Calculated properties

When SrCaCu4Al6 in P6/mmm is calculated with SCAN (remark: doubtful: it includes the strain energy of another functional's geometry), the energy of mixing from SrCu2Al3 and CaCu2Al3 in the P6/mmm structure is 3.469 meV/atom.